Formula, Space group, Functional, Calculated band gap Eg [eV], experiment
quartz (silicon dioxide), #154, RPBE, 6.00, "band gap = 9.3 eV (quartz, single crystal, 298 K, indirect)"